Computed values

Formula, Symmetry, Functional, Density ρ [g/cm^3], Energy relative to the most stable decomposition products [meV atom⁻¹], Cohesive energy [eV/atom], Density of states at the Fermi energy [per eV per atom]
IrBi2, "P31m, No. 157", r²SCAN, 12.73, 44, 3.91, 0.33